WS$_{3}$ (tungsten trisulfide) (Pm-3m)
functional: PET-MAD-S 1.6 (machine-learned potential)
remark: doubtful: it includes the strain energy of another functional's geometry
total energy with respect to the P4/nmm structure: 50.59 meV/atom